| compound | space group | system | functional | remark | result | expt. |
|---|---|---|---|---|---|---|
| diamond cubic Si | Fd-3m | interstitial Be, in its lowest form at each charge | DD-r²SCAN | - | transition level ε(2+/1+) measured from the VBM 0.31 eV; linear pressure coefficient of ε(+2/+1) − E_VBM 6 meV/GPa; pressure coefficient of the (+2/+1) transition level relative to the conduction band, as depth below the CBM -23 meV/GPa | - |
| zinc-blende GeSi | F-43m | Ni on Ge's site | r²SCAN with HSE06 band edges | less sure for a partly filled d or f shell; this method missed its lab check | acceptor ionization energy (0/1-) 0.51 eV; transition level ε(0/1-) measured down from the CBM 0.59 eV | - |
| YAG (Y3Al5O12) | Ia-3d | As on O's site | G0W0@r²SCAN + r²SCAN relaxation energies | an unsure finite-size correction; a charge may not be stable; the host's gap may be too narrow; not converged with the cell's size; not checked against measurements | transition level ε(5+/4+) measured from the VBM 2.62 eV; transition level ε(4+/3+) measured from the VBM 2.67 eV | - |
| alpha-AlF3 | R-3c | H on F's site | G0W0@r²SCAN + r²SCAN relaxation energies | the host's gap may be too narrow; not converged with the cell's size; not checked against measurements | transition level ε(2+/0) measured from the VBM 6.09 eV | - |
| ferroelectric LiNbO3 | - | O-site Si | r²SCAN with HSE06 band edges | an unsure finite-size correction; the host's gap is unsure | transition level ε(6+/4+) measured from the VBM 3.88 eV; transition level ε(6+/4+) measured down from the CBM 1.16 eV | - |
| C | Fd-3m | Cl on C's site, in its lowest form at each charge | DFT-r2SCAN | the spin is unsure | transition level ε(1+/0) measured from the VBM 2.06 eV; linear pressure coefficient of ε(+1/0) − E_VBM 5 meV/GPa; pressure coefficient of the (+1/0) transition level relative to the conduction band, as depth below the CBM 0 meV/GPa | - |
| MgAl2O4 spinel | Fd-3m | Cr at an interstitial site | r²SCAN with HSE06 band edges | a lower state may be missing; less sure for a partly filled d or f shell; an unsure finite-size correction; the host's gap may be too narrow | transition level ε(3+/2+) measured from the VBM 4.09 eV; transition level ε(3+/2+) measured down from the CBM 3.10 eV | - |
| GaN | - | complex of H at an interstitial site and Ga-site Ge, net spin 0 μB at charge +2 and 1 μB at charge +1, in a metastable form at charge +2 | DFT-r2SCAN | one charge is never the lowest (negative U); the pair isn't bound at some charges; this method missed its lab check | transition level ε(2+/1+) measured from the VBM 1.62 eV; transition level ε(2+/1+) measured down from the CBM 0.75 eV | - |
| tetragonal PbTiO3 | - | F at an interstitial site | DFT-HSE06 | a lower state may be missing; the host's gap is unsure; the guest may have taken a host atom's site; this method missed its lab check | transition level ε(1+/1-) measured from the VBM 0.94 eV; transition level ε(1+/1-) measured down from the CBM 2.20 eV | - |
| beta-Si3N4 | - | Si-site Rh | r²SCAN with HSE06 band edges | less sure for a partly filled d or f shell; a charge may not be stable; an unsure finite-size correction; the carriers may be the host's own; the host's gap may be too narrow | transition level ε(4-/5-) measured from the VBM 5.52 eV; transition level ε(4-/5-) measured down from the CBM 0.25 eV | - |
| monoclinic HfO2 | - | O-site S, on the O site with 3 Hf neighbours at a mean 2.08 Å, net spin 1 μB at charge +1 and 0 μB at charge 0 | DFT-HSE06 | it has rearranged away from the named sites; one charge is never the lowest (negative U) | transition level ε(1+/0) measured from the VBM 1.55 eV; donor ionization energy (1+/0) 4.17 eV | - |
| 4H-SiC | - | Si-site Fe, on the 2b site with 4 C neighbours at a mean 1.89 Å | r²SCAN with HSE06 band edges | less sure for a partly filled d or f shell; the host's gap may be too narrow; this method missed its lab check | transition level ε(2+/1+) measured from the VBM 0.34 eV; transition level ε(2+/1+) measured down from the CBM 2.79 eV; transition level ε(1+/0) measured from the VBM 0.91 eV; donor ionization energy (1+/0) 2.23 eV; acceptor ionization energy (0/1-) 1.43 eV; transition level ε(0/1-) measured down from the CBM 1.71 eV | - |
| an extra Sn atom in amorphous Al2O3 | - | mean over cells' lowest sites | DFT-r2SCAN | not checked against measurements; a learned potential made the glass | transition level ε(4+/2+) measured from the VBM 0.70 eV; transition level ε(2+/0) measured from the VBM 3.16 eV | - |
| ordered Hf0.5Zr0.5O2 | P21 | Zr-site Cu, an ordered alloy | G0W0@r²SCAN + r²SCAN relaxation energies | less sure for a partly filled d or f shell; the host's gap may be too narrow; not converged with the cell's size; not checked against measurements | transition level ε(2-/3-) measured from the VBM 4.25 eV | - |
| InGaZnO4 | P2/m | Hf on In's site next to a vacancy of Ga, with its cations ordered, in its lowest form at each charge | DFT-HSE06 | not checked against measurements | transition level ε(1-/2-) measured from the VBM 1.44 eV; linear pressure coefficient of ε(-1/-2) − E_VBM -4 meV/GPa; pressure coefficient of the (-1/-2) transition level relative to the conduction band, as depth below the CBM 27 meV/GPa | - |
| Li interstitial inside the layer of free-standing monolayer 2H-WSe2 | - | - | dielectric-dependent range-separated hybrid r²SCAN | the same atoms are lower as another defect; such values missed their lab check | acceptor ionization energy (0/1-) 1.82 eV; transition level ε(0/1-) measured down from the CBM 0.75 eV; Fermi-level position of the 0/-1 charge-state transition, with the vacuum level as zero -3.94 eV; transition level ε(1-/2-) measured from the VBM 2.63 eV; transition level ε(1-/2-) measured down from the CBM -0.06 eV; Fermi-level position of the -1/-2 charge-state transition, with the vacuum level as zero -3.13 eV | - |
| Ge | - | substitutional Ir, net spin 0 μB at charge +1 and 1 μB at charge 0 | DFT-HSE06 | - | transition level ε(1+/0) measured from the VBM 0.31 eV; donor ionization energy (1+/0) 0.48 eV | - |
| CH3 on N's site in free-standing monolayer h-BN | - | - | r²SCAN+rVV10 | one charge is never the lowest in HSE06 (negative U); such values missed their lab check | transition level ε(1-/2-) measured from the VBM 4.75 eV; Fermi-level position of the -1/-2 charge-state transition, with the vacuum level as zero -1.29 eV | - |
| same-plane divacancy V_2S in freestanding 1L-GeS (puckered phase) | - | - | dielectric-dependent range-separated hybrid r²SCAN | the same atoms are lower as another defect; such values missed their lab check | transition level ε(1+/0) measured from the VBM 1.31 eV; donor ionization energy (1+/0) 2.15 eV; Fermi-level position of the +1/0 charge-state transition, with the vacuum level as zero -4.83 eV; acceptor ionization energy (0/1-) 2.28 eV; transition level ε(0/1-) measured down from the CBM 1.18 eV; Fermi-level position of the 0/-1 charge-state transition, with the vacuum level as zero -3.86 eV | - |
| O2 on Se's site in free-standing monolayer 1T-ZrSe2 | - | - | r²SCAN+rVV10 + SOC | depends on the cell's size; the same atoms are lower as another defect; one charge is never the lowest in HSE06 (negative U); such values missed their lab check | acceptor ionization energy (0/1-) 0.22 eV; transition level ε(0/1-) measured down from the CBM 0.47 eV; Fermi-level position of the 0/-1 charge-state transition, with the vacuum level as zero -5.61 eV | - |
| AlN | - | Mn at an interstitial site | DD-RSH-CAM | a lower state may be missing; less sure for a partly filled d or f shell; a charge may not be stable; this method missed its lab check | transition level ε(4+/3+) measured from the VBM 0.08 eV; transition level ε(4+/3+) measured down from the CBM 6.32 eV; transition level ε(0/2-) measured from the VBM 6.15 eV; transition level ε(0/2-) measured down from the CBM 0.24 eV | - |
| B-Ta2O5 | C2/c | Pt at an interstitial site | DD-RSH-CAM | not converged with the cell's size; a lower state may be missing; spin-orbit coupling matters here, and is left out; less sure for a partly filled d or f shell; an unsure finite-size correction; a charge may not be stable; the carriers may be the host's own; this method missed its lab check | transition level ε(6+/5+) measured from the VBM 0.86 eV; transition level ε(6+/5+) measured down from the CBM 4.79 eV | - |
| interstitial of Ni within the atomic layer of free-standing single-layer InSe | - | - | r²SCAN+rVV10 | such values missed their lab check | transition level ε(1+/0) measured from the VBM 0.62 eV; donor ionization energy (1+/0) 1.45 eV; Fermi-level position of the +1/0 charge-state transition, with the vacuum level as zero -5.65 eV | - |
| AlSb | - | Sb-site S | r²SCAN+rVV10 with HSE06 band edges | spin-orbit coupling matters here, and is left out; this method missed its lab check | transition level ε(1+/0) measured from the VBM 1.50 eV; donor ionization energy (1+/0) 0.26 eV | AlSb (zinc-blende, F-43m): defect level below the conduction band = 146.5 meV (single crystal, for S, 10 K, donor, substitutional on Sb site; optical transition plus effective-mass 2P± binding energy, infrared absorption) |